Calculated properties

Q: What does SOGGA11 give for Ni3Ga (I4/mmm) (-0.75% uniaxial strain along [110])?
A: The mean Fermi velocity ⟨vF⟩ is 1.602 10⁵ m/s, the energy difference ΔE with respect to the unstrained lattice is 0.437 meV per atom and the uniaxial normal stress (compression negative) is -0.890 GPa.

Task: estimate the r2SCAN meta-GGA result for NiAs-type zirconium monotelluride (P6_3/mmc) (remark: doubtful).
Answer: mean Fermi velocity ⟨vF⟩ 3.275 10⁵ m/s

Task: estimate the DFT (PBEsol) result for α-tantalum hemicarbide (remark: doubtful).
Answer: mean Fermi velocity ⟨vF⟩ 4.062 10⁵ m/s

Task: estimate the DFT-LDA result for SnSb3 (Pmm2) (remark: doubtful).
Answer: mean Fermi velocity ⟨vF⟩ 6.267 10⁵ m/s